{"compound": "Ga5 Nb2 Zn1", "space_group": "Cmmm", "method": "PET-MAD-S 1.6 (machine-learned potential)", "volume [Å³/atom]": 15.6}
{"compound": "Al1 In1 S1 Si1", "space_group": "Cc", "method": "DFT (r2SCAN)", "volume [Å³/atom]": 24.3}